{"compound": "MoNbN2", "space_group": "P4/mmm", "method": "DFT (PBEsol)", "enthalpy of formation [eV atom⁻¹]": -0.74}